{"compound": "Sr3Ga2O6 (strontium gallium oxide)", "space_group": "P1", "method": "r²SCAN", "mass density [g cm⁻³]": 4.64, "E_hull (compound itself excluded from the hull) [meV atom⁻¹]": 35, "E_coh [eV atom⁻¹]": 5.16}
{"compound": "La2ZnO2 (lanthanum zinc oxide)", "space_group": "I4/mmm", "method": "r²SCAN", "mass density [g cm⁻³]": 5.69, "E_hull (compound itself excluded from the hull) [meV atom⁻¹]": 92, "E_coh [eV atom⁻¹]": 5.49, "density of states at the Fermi energy [per eV per atom]": 0.50}
{"compound": "Ge4TeSe3", "space_group": "R3m", "method": "r²SCAN+rVV10", "mass density [g cm⁻³]": 5.56, "E_hull (compound itself excluded from the hull) [meV atom⁻¹]": 65, "E_coh [eV atom⁻¹]": 3.49}
{"compound": "Sc4TaN5 (scandium tantalum nitride)", "space_group": "P6_3/mmc", "method": "r²SCAN", "mass density [g cm⁻³]": 6.47, "E_hull (compound itself excluded from the hull) [meV atom⁻¹]": 9, "E_coh [eV atom⁻¹]": 6.86, "density of states at the Fermi energy [per eV per atom]": 0.06}